First-principles data

HfTiSi4 [F222] by PBEsol (remark: doubtful: it includes the strain energy of another functional's geometry) => formation energy -0.6 eV/atom
YAl2N3 (yttrium aluminum nitride) [P-3m1, trigonal] by PBE => formation energy -1.1 eV/atom
ordered AlAs0.5Sb0.5 [R3m, rhombohedral] by r2SCAN => formation energy -0.4 eV/atom
CaV2F8 (calcium vanadium fluoride) [I4/mmm, tetragonal] by PBE+U => formation energy -3.4 eV/atom
AgGaSSe [Amm2] by LDA => formation energy -0.3 eV/atom
Li8WO6 (lithium tungsten oxide) [R-3, rhombohedral] by r2SCAN (remark: doubtful: it includes the strain energy of another functional's geometry) => formation energy -2.0 eV/atom
CoOPdSe [R3m, rhombohedral] by PBE => formation energy -0.3 eV/atom
ordered WSe1.5Te0.5 [Pmm2, orthorhombic] by optB88-vdW (remark: doubtful: it includes the strain energy of another functional's geometry) => formation energy -0.4 eV/atom
magnesium metastannate [R32, rhombohedral] by PBE => formation energy -2.1 eV/atom
copper indium telluride [P3m1, trigonal] by LDA => formation energy -0.2 eV/atom [observed: CuInTe2 (I-42d): formation enthalpy -107.1 kJ/mol]
Na4CaTe2Cl2 [I4/mmm] by PBE => formation energy -1.4 eV/atom
NbMnPb2Si2 [C2/m] by PBEsol => formation energy 0.2 eV/atom